Simulation summary

MACE-MPA-0 (machine-learned potential) run on Li2MgSnS4 in I-4 finished: shear modulus (Hill average) = 17.37 GPa, Young's modulus (Hill average) = 44.55 GPa, elastic constant C11 = 46.50 GPa, elastic constant C12 = 24.07 GPa, elastic constant C13 = 29.57 GPa, elastic constant C33 = 48.45 GPa
PET-OMAD-S (machine-learned potential) run on SnGa2ZnN4 in Pm, No. 6 finished: shear modulus (Hill average) = 79.45 GPa, Young's modulus (Hill average) = 204.0 GPa, Poisson's ratio (Hill average) = 0.284, longitudinal speed of sound in a polycrystal = 6.435 km/s, transverse speed of sound in a polycrystal = 3.536 km/s, elastic Debye temperature = 507.0 K
rVV10 run on C10H4F2O2Te in Pnma, No. 62 finished: shear modulus (Hill average) = 4.97 GPa, Young's modulus (Hill average) = 13.31 GPa, Poisson's ratio (Hill average) = 0.340
MACE-MPA-0 (machine-learned potential) run on Ga2CdO4 in P-42m, No. 111 finished: shear modulus (Hill average) = 34.00 GPa, Young's modulus (Hill average) = 89.60 GPa, elastic constant C11 = 108.2 GPa, elastic constant C12 = 80.14 GPa, elastic constant C13 = 58.29 GPa, elastic constant C33 = 126.8 GPa
MACE-MPA-0 (machine-learned potential) run on Ga4BP5 in I-4m2, No. 119 finished: shear modulus (Hill average) = 42.99 GPa, Young's modulus (Hill average) = 110.7 GPa, elastic constant C11 = 142.5 GPa, elastic constant C12 = 40.07 GPa, elastic constant C13 = 69.46 GPa, elastic constant C33 = 139.2 GPa
PET-OMat-S (machine-learned potential) run on Al10Cu2MoW3 in P4/mmm, No. 123 finished: shear modulus (Hill average) = 103.2 GPa, Young's modulus (Hill average) = 250.7 GPa, elastic constant C11 = 340.1 GPa, elastic constant C12 = 36.77 GPa, elastic constant C13 = 71.88 GPa, elastic constant C33 = 276.9 GPa
PET-MAD-S 1.6 (machine-learned potential) run on Cd2SnS2Te in P3m1 finished: shear modulus (Hill average) = 19.07 GPa, Young's modulus (Hill average) = 51.34 GPa, elastic constant C11 = 82.08 GPa, elastic constant C12 = 48.13 GPa, elastic constant C13 = 38.55 GPa, elastic constant C33 = 85.81 GPa
r2SCAN run on zircon-type VLuO4 finished: shear modulus (Hill average) = 56.84 GPa, Young's modulus (Hill average) = 151.5 GPa, elastic constant C11 = 275.3 GPa, elastic constant C12 = 56.58 GPa, elastic constant C13 = 94.08 GPa
SevenNet-l3i5+D3(BJ) (machine-learned potential) run on Ga2Mg2O2Se3 in P-3m1, No. 164 finished: shear modulus (Hill average) = 15.02 GPa, Young's modulus (Hill average) = 39.78 GPa, elastic constant C11 = 97.18 GPa, elastic constant C12 = 44.72 GPa, elastic constant C13 = 15.92 GPa, elastic constant C33 = 39.67 GPa
Stillinger-Weber (force field) run on Hg4SSeTe2 in I-4 finished: shear modulus (Hill average) = 16.78 GPa, Young's modulus (Hill average) = 45.22 GPa, elastic constant C11 = 66.42 GPa, elastic constant C12 = 41.53 GPa, elastic constant C13 = 40.65 GPa, elastic constant C33 = 65.28 GPa
MACE-MPA-0 (machine-learned potential) run on Mn5C3 in I4/mcm (remark: doubtful: it relaxed to a cell whose proportions differ from the given one's by over 8%) finished: shear modulus (Hill average) = 93.59 GPa, Young's modulus (Hill average) = 254.1 GPa, elastic constant C11 = 523.5 GPa, elastic constant C12 = 200.5 GPa, elastic constant C13 = 266.4 GPa, elastic constant C33 = 286.4 GPa
PET-OMat-S (machine-learned potential) run on IrCu4Al5 in P4/mmm (remark: doubtful: it relaxed to a cell whose proportions differ from the given one's by over 8%) finished: shear modulus (Hill average) = 26.48 GPa, Young's modulus (Hill average) = 74.54 GPa, elastic constant C11 = 135.5 GPa, elastic constant C12 = 131.8 GPa, elastic constant C13 = 131.8 GPa, elastic constant C33 = 159.4 GPa
PBEsol run on HgSr2Ge in Pm-3m, No. 221 finished: shear modulus (Hill average) = 19.80 GPa, Young's modulus (Hill average) = 50.06 GPa, Poisson's ratio (Hill average) = 0.264, longitudinal speed of sound in a polycrystal = 3.091 km/s, transverse speed of sound in a polycrystal = 1.750 km/s, elastic Debye temperature = 189.0 K
PET-MAD-S 1.6 (machine-learned potential) run on Sn3Y5N8 in R-3m, No. 166 finished: shear modulus (Hill average) = 100.2 GPa, Young's modulus (Hill average) = 237.1 GPa, elastic constant C11 = 258.6 GPa, elastic constant C12 = 52.65 GPa, elastic constant C13 = 59.91 GPa, elastic constant C33 = 261.5 GPa
PBEsol run on CoAu7 in Fm-3m, No. 225, on the lattice of Ir7Co (remark: doubtful) finished: shear modulus (Hill average) = 71.34 GPa, Young's modulus (Hill average) = 202.8 GPa, Poisson's ratio (Hill average) = 0.421, longitudinal speed of sound in a polycrystal = 4.902 km/s, transverse speed of sound in a polycrystal = 1.806 km/s, elastic Debye temperature = 255.5 K
SevenNet-0 (machine-learned potential) run on Ni8In2Sb in C2/m finished: shear modulus (Hill average) = 18.99 GPa, Young's modulus (Hill average) = 54.56 GPa, Poisson's ratio (Hill average) = 0.436, longitudinal speed of sound in a polycrystal = 4.305 km/s, transverse speed of sound in a polycrystal = 1.445 km/s, elastic Debye temperature = 204.9 K
MACE-MPA-0 (machine-learned potential) run on TaNa3Se4 in I-42m, No. 121 finished: shear modulus (Hill average) = 5.15 GPa, Young's modulus (Hill average) = 14.34 GPa, elastic constant C11 = 28.83 GPa, elastic constant C12 = 19.79 GPa, elastic constant C13 = 19.44 GPa, elastic constant C33 = 25.54 GPa
MACE-MPA-0 (machine-learned potential) run on Co5RuWNb in Pmm2, No. 25 finished: shear modulus (Hill average) = 128.0 GPa, Young's modulus (Hill average) = 328.5 GPa, Poisson's ratio (Hill average) = 0.283, longitudinal speed of sound in a polycrystal = 6.141 km/s, transverse speed of sound in a polycrystal = 3.378 km/s, elastic Debye temperature = 483.8 K
CHGNet 0.3.0 (machine-learned potential) run on bcc Ta finished: shear modulus (Hill average) = 26.91 GPa, Young's modulus (Hill average) = 77.17 GPa, elastic constant C11 = 225.4 GPa, elastic constant C12 = 179.6 GPa, elastic constant C44 = 29.94 GPa, Poisson's ratio (Hill average) = 0.434; vs measured: shear modulus = 68.61 GPa (cubic, 298 K), Young's modulus = 186 GPa (bulk), C11 = 260.9 GPa (single crystal, 298 K), C12 = 157 GPa (bcc, single crystal, 300 K, adiabatic), C44 = 81.8 GPa (single crystal, 298 K), Poisson's ratio = 0.35 (bcc, soft annealed)
PET-MAD-S 1.6 (machine-learned potential) run on GaB3N2P2 in Pm, No. 6 finished: shear modulus (Hill average) = 60.47 GPa, Young's modulus (Hill average) = 157.6 GPa, Poisson's ratio (Hill average) = 0.303, longitudinal speed of sound in a polycrystal = 7.994 km/s, transverse speed of sound in a polycrystal = 4.250 km/s, elastic Debye temperature = 619.1 K
r2SCAN run on VNbO4 in Pmc21, No. 26 finished: shear modulus (Hill average) = 39.15 GPa, Young's modulus (Hill average) = 103.5 GPa, largest spin moment on one atom = 1.569 μB, Poisson's ratio (Hill average) = 0.323, longitudinal speed of sound in a polycrystal = 5.630 km/s, transverse speed of sound in a polycrystal = 2.882 km/s
SevenNet-0 (machine-learned potential) run on AlNiRhMn in Pmmm, No. 47 (remark: doubtful: it relaxed to a cell whose proportions differ from the given one's by over 8%) finished: shear modulus (Hill average) = 39.91 GPa, Young's modulus (Hill average) = 110.2 GPa, Poisson's ratio (Hill average) = 0.381, longitudinal speed of sound in a polycrystal = 5.219 km/s, transverse speed of sound in a polycrystal = 2.289 km/s, elastic Debye temperature = 325.0 K
PET-OMat-S (machine-learned potential) run on SnZr2P in P63/mmc, No. 194 finished: shear modulus (Hill average) = 41.50 GPa, Young's modulus (Hill average) = 109.8 GPa, elastic constant C11 = 128.2 GPa, elastic constant C12 = 80.96 GPa, elastic constant C13 = 90.54 GPa, elastic constant C33 = 163.6 GPa
PBEsol run on GaNaTe2 in I4/mcm, No. 140 finished: shear modulus (Hill average) = 10.39 GPa, Young's modulus (Hill average) = 27.47 GPa, elastic constant C11 = 32.04 GPa, elastic constant C12 = 27.10 GPa, elastic constant C13 = 10.57 GPa, elastic constant C33 = 74.34 GPa
PET-OMat-S (machine-learned potential) run on NiZrSi in P-62m, No. 189 finished: shear modulus (Hill average) = 67.91 GPa, Young's modulus (Hill average) = 177.1 GPa, elastic constant C11 = 212.0 GPa, elastic constant C12 = 111.0 GPa, elastic constant C13 = 125.1 GPa, elastic constant C33 = 209.5 GPa
MACE-MPA-0 (machine-learned potential) run on RuW3Ta4 in C2/m, No. 12 finished: shear modulus (Hill average) = 116.5 GPa, Young's modulus (Hill average) = 308.5 GPa, highest zone-centre vibration of the computed cell = 191.3 cm⁻¹, energy relative to the Pmmm order = 2.186 meV/atom, Poisson's ratio (Hill average) = 0.324, longitudinal speed of sound in a polycrystal = 5.134 km/s
PET-OMat-S (machine-learned potential) run on L12 Rh3Ta finished: shear modulus (Hill average) = 149.3 GPa, Young's modulus (Hill average) = 374.4 GPa, elastic constant C11 = 392.8 GPa, elastic constant C12 = 183.5 GPa, elastic constant C44 = 189.6 GPa, Poisson's ratio (Hill average) = 0.254
PET-MAD-S 1.6 (machine-learned potential) run on Ag2Al2SeS3 in C2 finished: shear modulus (Hill average) = 18.48 GPa, Young's modulus (Hill average) = 50.34 GPa, Poisson's ratio (Hill average) = 0.362, longitudinal speed of sound in a polycrystal = 4.516 km/s, transverse speed of sound in a polycrystal = 2.099 km/s, elastic Debye temperature = 251.1 K
PET-OMat-S (machine-learned potential) run on IrCu5 in Cmmm, No. 65 finished: shear modulus (Hill average) = 49.54 GPa, Young's modulus (Hill average) = 135.5 GPa, Poisson's ratio (Hill average) = 0.368, longitudinal speed of sound in a polycrystal = 4.555 km/s, transverse speed of sound in a polycrystal = 2.083 km/s, elastic Debye temperature = 302.3 K
PET-OMat-S (machine-learned potential) run on CdSiAs2 in Amm2, No. 38 finished: shear modulus (Hill average) = 14.95 GPa, Young's modulus (Hill average) = 40.77 GPa, highest zone-centre vibration of the computed cell = 382.0 cm⁻¹, energy relative to the I-42d order = 118.4 meV/atom, Poisson's ratio (Hill average) = 0.363, longitudinal speed of sound in a polycrystal = 3.853 km/s
PET-OMat-S (machine-learned potential) run on AgNi7 in Fmm2, No. 42 finished: shear modulus (Hill average) = 65.15 GPa, Young's modulus (Hill average) = 174.6 GPa, Poisson's ratio (Hill average) = 0.340, longitudinal speed of sound in a polycrystal = 5.391 km/s, transverse speed of sound in a polycrystal = 2.655 km/s, elastic Debye temperature = 391.5 K
PET-MAD-S 1.6 (machine-learned potential) run on Mo5TiTa2 in I4/mmm, No. 139 finished: shear modulus (Hill average) = 69.80 GPa, Young's modulus (Hill average) = 185.0 GPa, elastic constant C11 = 264.7 GPa, elastic constant C12 = 147.1 GPa, elastic constant C13 = 114.7 GPa, elastic constant C33 = 303.7 GPa